DFT results

Pb₃Mg₂Se₃S₂ (Imm2), +1.5% [100] uniaxial strain
functional: r²SCAN
hole mass (harmonic mean over directions): 0.300 m_e
energy relative to the unstrained cell: 1.335 meV/atom
uniaxial stress, positive in tension: 1.161 GPa

BiCu₂YO₂Se₂ (Cm)
functional: r²SCAN
hole mass (harmonic mean over directions): 0.744 m_e
energy relative to the P4mm order: 4.374 meV/atom

SrLu2HfO6 (R-3), -2% biaxial strain in the (0001) plane
functional: PBEsol
hole mass (harmonic mean over directions): 2.989 m_e
energy relative to the unstrained cell: 12.18 meV/atom
mean in-plane stress, positive in tension: -6.501 GPa

MgAgAs-type PtTiGe, -1.2% isotropic strain within the (110) plane
functional: MS2
hole mass (harmonic mean over directions): 0.684 m_e
energy relative to the unstrained cell: 4.464 meV/atom
mean in-plane stress, positive in tension: -3.640 GPa

Al₂Sc₃N₅ (I4̄m2)
functional: r²SCAN
hole mass (harmonic mean over directions): 1.841 m_e

Mg₇S₅Se₂ (R3̄m), -0.8% isotropic strain within the (0001) plane
functional: mBJ
hole mass (harmonic mean over directions): 0.607 m_e

ZrSiC₂ (P3m1)
functional: revTPSS
hole mass (harmonic mean over directions): 0.285 m_e

CaSrPb₂Te₄ (P2/m)
functional: PBEsol
hole mass (harmonic mean over directions): 0.281 m_e

CsAs₄N₃O₆ (P6/mmm)
functional: r2SCAN+rVV10
hole mass (harmonic mean over directions): 2.260 m_e
median energy of the optical transitions: 7.936 eV

β-lutetium pyrosilicate, pressurized to 3 GPa
functional: r²SCAN
hole mass (harmonic mean over directions): 2.671 m_e

BiNbO₄ (bismuth niobate) (Cmc2₁), -1% [100] uniaxial strain
functional: r²SCAN
hole mass (harmonic mean over directions): 1.535 m_e
energy relative to the unstrained cell: 1.276 meV/atom
uniaxial stress, positive in tension: -2.863 GPa

C20H8S2 (P21/c)
functional: r2SCAN+D3(BJ)-ATM
remark: doubtful
hole mass (harmonic mean over directions): 2.689 m_e

ZrLuSbO₆ (P312)
functional: TASK
remark: doubtful
hole mass (harmonic mean over directions): 1.835 m_e

RbF₅ (I4₁/amd)
functional: optB88-vdW
hole mass (harmonic mean over directions): 0.500 m_e

MgPb₂Se₃ (Immm), +1% isotropic strain within the (001) plane
functional: r²SCAN
hole mass (harmonic mean over directions): 0.223 m_e
energy relative to the unstrained cell: 1.608 meV/atom
mean in-plane stress, positive in tension: 0.990 GPa

Sc₄Au₄TeSe₇ (Pm), using the Au₄In₄TeSe₇ cell parameters
functional: PBEsol
remark: doubtful: a control may not isolate what it is meant to, or may not be quite as described
hole mass (harmonic mean over directions): 0.808 m_e